- CdO (Pm-3m): vdW-DF3-opt2 DOS within ~0.2 eV of EF 0.329 states/eV per atom, average electron speed at the Fermi level 1.532 10⁵ m/s, energy difference ΔE with respect to the wurtzite phase 318.5 meV atom⁻¹